First-principles data

Tl knocked out of GaAs at −0.2% strain
functional: PBEsol Born-Oppenheimer dynamics with relativistic knock-on kinematics
electron threshold energy for knock-on displacement: 504 keV